{"compound": "zirconium thallium carbide MAX phase", "system": "r²SCAN geometry", "method": "r2SCAN meta-GGA", "ballistic-limit conductance per cross-sectional area, current crossing the (0001) plane [×10¹⁵ S/m²]": 0.146, "ballistic-limit conductance per cross-sectional area, current crossing the (10-10) plane [×10¹⁵ S/m²]": 0.423, "ballistic-limit conductance per cross-sectional area, current crossing the (11-20) plane [×10¹⁵ S/m²]": 0.405, "ballistic-limit conductance per cross-sectional area, current crossing the (10-11) plane [×10¹⁵ S/m²]": 0.416}